DFT results

Ge4Se3S in P-1, interstitial Cr, an ordered alloy | r2SCAN+rVV10 with HSE06 band edges (remark: a lower state may be missing; less sure for a partly filled d or f shell; a charge may not be stable) | trap level Et − Ev (+3/+2): 0.07 eV | trap depth Ec − Et (+3/+2): 1.38 eV
(2×2) phase of fcc-site O on Ir(111) at 1/4 ML coverage, surface Ir atom (bonded to 9 Ir, and to I of the adsorbate; 1.2 Å below the adsorbate-free surface's top heavy atom; one of 4 alike) beside reacted HfI4 (split into HfI3 (on Ir and O) and I (on Ir)), 0.98 nm⁻² coverage | r2SCAN ΔSCF on r2SCAN+rVV10 geometries (remark: its lab check passed, but had no case like this; other products may be lower) | BE(Ir 4f7/2) relative to the Fermi edge with single-line experimental calibration: 60.45 eV | Ir 4f7/2 binding energy shift relative to the substrate peak: -0.36 eV | initial-state component of the Ir 4f7/2 binding energy shift with respect to the substrate line: -0.48 eV | Ir 4f7/2 core-level shift from the substrate line (final-state part only): 0.12 eV
hafnium zirconate (HfZrO₄) in Pc, La_Hf center, polar orthorhombic phase, Hf and Zr in alternate (001) planes, charge +2, spin 3/2, about C1 symmetry, nucleus: Hf with 7 O at 2.01 to 2.20 Å, 2.19 Å from the atom with the most spin | PBEsol on HSE06 geometries (remark: a lower, rearranged state exists; the defect's images may have set the spin's place; the isotropic part lacks core polarization) | Hf-177 isotropic HFCC: -8.23 MHz | axial hyperfine constant b of hafnium-177 with A∥ = a + 2b: -0.16 MHz
3C-carborundum in F4̄3m, Znᵢ center, +2 charge state, 1 × 10²⁰ defects per cm³, excluding phonon scattering by free carriers | HSE06 (partly with r2SCAN force constants) + T-matrix and Boltzmann transport (remark: the same calculation in r2SCAN missed its lab check on dopants that give free carriers; the defect's scattering is probably a little low; may not be converged in the phonon mesh) | reduction in lattice thermal conductivity at 300 K: 61 % | extra thermal resistivity at T = 300 K: 2.9 m K/kW